At the PBE0-D3(BJ) level, gaseous Si(iBu)(OMe)3 shows a central-atom-to-ligand Si-C distance of 1.857 angstrom, a min. d(Si-O) (central atom–ligand) of 1.631 angstrom, a largest Si-O separation between central Si and a ligand O of 1.644 angstrom, an intrinsic atomic orbital partial charge on the central silicon of 1.68 e and a QTAIM atomic charge q(Si) at the central atom of 3.16 e. According to B3LYP-D4/C-PCM, the intermediate in the aqueous cleavage of the Si-C bond of Si(CH2SiH3)(OH)2-CH2SiH3 (a cluster model of SiC or SiCO) by acid hydrolysis with H3O⁺ (3 further explicit waters, etchant at 1 mol/L, direct path with no adduct; at this point: with the bond whole) has a Si–C(leaving group) distance of 2.358 angstrom. At the B3LYP-D4/C-PCM level, the first transition state in the aqueous cleavage of the Si-C bond of Si(OH)3-C(SiH3)3 (a cluster model of SiC or SiCO) by HF (3 further explicit waters, etchant at 1 mol/L, associative path; at this point: Si-F forms) shows a Si–C(leaving group) distance of 1.909 angstrom, an imag. freq. (abs. value) of 163 cm⁻¹, a silicon–fluorine separation along the forming bond of 2.114 angstrom and a ∠(incoming group···central atom–leaving group) of 180 degrees. At the ωB97X-D3(BJ) level, the product complex of the gas-phase reaction Hf(CH3)2Cp2 + SiH(NH2)3 → HfH(CH3)Cp2 + Si(CH3)(NH2)3 (singlet; second reactant: a molecular model of a hydride on nitride; surface modeled: silicon nitride) shows a r_Si–C (bond formed during the reaction) of 1.86 angstrom and a Mayer bond order of the new Si–C bond made by the reaction of 1.17. According to ωB97X-D3(BJ), gaseous Si(vinyl)2 (name: divinylsilicon) has a center-to-ligand Si-C separation of 1.876 angstrom and a θ_C-Si-C of 100 degrees. At the B3LYP-D4/C-PCM level, the intermediate in the aqueous cleavage of the Si-C bond of Si(OH)3-CH3 (a cluster model of a low-k organosilicate) by H3PO4 (3 further explicit waters, etchant at 1 mol/L, dissociative path; at this point: with the bond broken and nothing in its place) shows a Si–C(leaving group) distance of 3.104 angstrom. At the B3LYP-D4/C-PCM level, the second transition state in the aqueous cleavage of the Si-C bond of Si(OH)3-CH2SiH3 (a cluster model of SiC or SiCO) by HF (no further explicit waters, etchant at 1 mol/L, associative path; at this point: Si-C breaks and H transfer) shows a Si–C(leaving group) distance of 2.173 angstrom and an imag. freq. (abs. value) of 1473 cm⁻¹. At the ωB97X-D3(BJ) level, gaseous SiMe2Br (name: bromodimethylsilicon) shows a center-to-ligand Si-C separation of 1.872 angstrom, a Si–Br distance of 2.234 angstrom, a θ(Br–Si–C) of 108 degrees and a θ_C-Si-C of 112 degrees. According to PBE0-D3(BJ), gaseous SiEt(NMe2)3 has a central-atom-to-ligand Si-C distance of 1.876 angstrom, a central-atom-to-ligand Si-N distance of 1.727 angstrom, an intrinsic atomic orbital partial charge on the central silicon of 1.41 e and a QTAIM atomic charge q(Si) at the central atom of 3.07 e. At the B3LYP-D4/C-PCM level, the first transition state in the aqueous cleavage of the Si-C bond of Si(CH3)3-CH3 (a cluster model of a low-k organosilicate) by acid hydrolysis with H3O⁺ (3 further explicit waters, etchant at 1 mol/L, dissociative path; at this point: Si-C breaks and H transfer) shows a Si–C(leaving group) distance of 2.031 angstrom and an imag. freq. (abs. value) of 904 cm⁻¹. At the B3LYP-D4/C-PCM level, the intermediate in the aqueous oxidation of the Si-C bond of Si(OH)3-CH3 (a cluster model of a low-k organosilicate) by H2SO5 (3 further explicit waters, etchant at 1 mol/L, its parts already together, multistep oxidation; at this point: adduct) shows a Si–C(leaving group) distance of 1.863 angstrom. At the B3LYP-D4/C-PCM level, the intermediate in the aqueous cleavage of the Si-C bond of Si(OSiH3)3-CH3 (a cluster model of a low-k organosilicate) by two HF (3 further explicit waters, etchant at 1 mol/L, its parts already together, associative path; at this point: adduct) shows a Si–C(leaving group) distance of 1.865 angstrom, a length of the new Si-F bond of 1.778 angstrom and an angle of the new bond relative to the bond to the leaving group of 90 degrees.